{"formula": "amorphous In-Ga oxide (In:Ga = 1:1)", "case": "O atom (bonded to 2 In and 1 Ga; 2.56 Å from the defect) at an O vacancy (charge 0; the missing O was bonded to 1 In and 3 Ga; nearest metals In at 1.5 Å, Ga at 1.6 Å, Ga at 2.7 Å, Ga at 2.7 Å and Ga at 3.1 Å)", "xc": "HSE06 on r²SCAN geometries", "remark": "such values missed their lab check; a learned potential made the glass; includes a lasting rearrangement of the glass", "C_Q(¹⁷O) [MHz]": 6.10}
{"formula": "glassy InGaZnO₄", "case": "O atom (bonded to 1 In, 1 Ga and 1 Zn; 2.75 Å from the defect) at an O vacancy holding one H (charge -1; as H on metal; the missing O was bonded to 1 Ga and 2 Zn; nearest metals Zn at 1.9 Å, Ga at 2.0 Å, Zn at 2.1 Å, Ga at 2.6 Å and Zn at 2.9 Å)", "xc": "DFT-r2SCAN", "remark": "such values missed their lab check; a learned potential made the glass; metals trap two of the electrons, and in HSE06 such forms are almost never as stable as charge +1; includes a lasting rearrangement of the glass", "C_Q(¹⁷O) [MHz]": 3.39, "asymmetry parameter η of the electric field gradient tensor": 0.32}
{"formula": "CH₃NCHC(CH₂)OH adsorbed on Ni-terminated δ-Ni₂Si(100) (axes b < a < c)", "xc": "detailed balance with unit sticking on RPBE//rev-vdW-DF2", "remark": "the same calculation in rev-vdW-DF2 missed its lab check on binding energies", "base-10 logarithm of the desorption rate constant in s⁻¹ at 200 °C": 10.6, "base-10 logarithm of the desorption rate constant in s⁻¹ at 300 °C": 11.9, "base-10 logarithm of the desorption rate constant in s⁻¹ at 400 °C": 12.8}
{"formula": "Si dangling bond (two O neighbors and one Si neighbor) near the interface between SiO₂ and Si₀.₇₅Ge₀.₂₅(110) pseudomorphically strained to Si", "case": "1.4 Å into the amorphous SiO2 from interface 1, total charge 0, reaction: Si• + HCl → Si-Cl + H", "xc": "RPBE + transition-state theory with a kT/h prefactor", "remark": "one path at one site in one model; not checked against measurements", "lg(kf/s⁻¹), ZPE-corrected, at 125 °C": 8.4, "lg(kf/s⁻¹), ZPE-corrected, at 400 °C": 10.5, "log10 kr (s⁻¹, ZPE-corrected, T = 125 °C)": 8.2, "log10 kr (s⁻¹, ZPE-corrected, T = 400 °C)": 10.3}
{"formula": "substitutional N at the O site in an amorphous HfO₂ stack between TiN(111) electrodes with 5.2 extra O/nm²", "case": "mixed Hf/Ti site (1 Hf, 3 Ti), 1.3 Å from the electrode's outermost plane at interface 1, 8.6×10¹³ cm⁻²", "xc": "LAK", "remark": "one site in one model; unstable Bader basins", "number of electrons donated to the metal gate by the defect, Bader partitioning": -0.34, "qB(N), the net Bader charge [e]": -1.84}
{"formula": "4H-SiC", "case": "Sb_Si center, 4H, hexagonal silicon site, +1 charge state, electron-phonon scattering neglected, isotropic average", "xc": "r²SCAN + T-matrix and Boltzmann transport", "remark": "this method missed its lab check on dopants that give free carriers; the defect's scattering is probably a little low; rough, as it's largely extrapolated to long waves", "lattice part of the thermal conductivity at room temperature with 1 × 10²¹ defects per cm³ [W m⁻¹ K⁻¹]": 59.0}
{"formula": "Ca₂Rh₅B₄", "sg": "Fmmm", "case": "structure optimized with r2SCAN, axes chosen so that c > b > a", "xc": "r²SCAN+SOC + Boltzmann transport with a constant mean free path", "remark": "the same calculation in r2SCAN missed its lab check", "low-field Hall coefficient R0 for H ∥ a at T = 295 K [×10⁻¹⁰ m³/C]": 1.58, "ordinary Hall coefficient R0 at 295 K in a weak field parallel to b (negative for electron-like carriers) [×10⁻¹⁰ m³/C]": 6.42, "low-field ordinary Hall coeff. (295 K, B ∥ c, n-type negative) [×10⁻¹⁰ m³/C]": 5.70, "orientationally averaged weak-field ordinary Hall coefficient at 295 K [×10⁻¹⁰ m³/C]": 4.57}
{"formula": "dangling bond of Ge3≡Ge• type near the Ge(001)/GeO₂ interface (model 2)", "case": "Ge side of interface 1, d = 2.3 Å", "xc": "DFT-r2SCAN", "remark": "one site in one model; the same calculation in HSE06 failed its lab check on Si and SiC", "disproportionation energy U_eff for 2 D^q → D^(q+1) + D^(q−1), q = 0 [eV]": 0.22}
{"formula": "amorphous InGaZnO_x (In/Ga/Zn molar ratio 2/3/1)", "case": "O atom (bonded to 2 Ga and 1 Zn; 2.40 Å from the defect) at an O vacancy holding one H (charge -1; as H on metal; the missing O was bonded to 1 In and 2 Ga; nearest metals Ga at 2.0 Å, In at 2.1 Å, Ga at 2.2 Å, Ga at 2.6 Å and Ga at 3.4 Å)", "xc": "LAK on r²SCAN geometries", "remark": "such values missed their lab check; a learned potential made the glass; it may ionize in a larger cell; metals trap two of the electrons, and in HSE06 such forms are almost never as stable as charge +1", "C_Q(¹⁷O) [MHz]": 4.70}
{"formula": "α-Al₂O₃", "sg": "R-3c", "case": "N_O center, charge 0, spin 1/2, about C2 symmetry, nucleus: Al with 5 O at 1.84 to 2.02 Å and 1 N at 2.02 Å, 2.02 Å from the atom with the most spin, mean of 2 alike", "xc": "PBEsol on HSE06 geometries", "remark": "the sign means little, as η is near 1", "quadrupole coupling constant CQ(²⁷Al) [MHz]": -3.25}
{"formula": "(112) TB in C54 TiSi₂", "case": "axes labelled so that a < b < c", "xc": "DFT-r2SCAN", "remark": "not checked against measurements", "GBE [J/m²]": 1.126, "interface excess volume per area [Å]": 0.14}
{"formula": "low quartz (SiO₂)", "case": "(Zr_Si–V_Si) defect complex, charge -1, spin 1/2, about C1 symmetry, nucleus: O with 1 Si at 1.59 Å and 1 Zr at 2.10 Å, part of the defect, 2.66 Å from the atom with the most spin", "xc": "r²SCAN on HSE06 geometries", "¹⁷O nuclear quadrupole coupling e²Qq/h [MHz]": -3.33, "spin-up minus spin-down electron count in the atom's Voronoi cell [electrons]": 0.037}